Simulation summary

Q: What does rev-vdW-DF2 give for B* on Al/Ru-terminated RuAl(110) (1.3 boron atoms per square nanometre, energetically most favourable site)?
A: The vibrational frequency of B in the fixed host (lowest of three modes) is 265 cm⁻¹, the vibrational frequency of B in the fixed host (middle of three modes) is 563 cm⁻¹ and the vibrational frequency of B in the fixed host (highest of three modes) is 577 cm⁻¹.

Task: estimate the rev-vdW-DF2 result for the elementary step MoF5* + SiCl3* → MoF4* + SiCl3F* on Si-terminated Mo5Si3(110) (remark: this method missed its lab check; a much lower path may exist; further bonds break past the saddle).
Answer: activation barrier from the separately adsorbed reactants 1.53 eV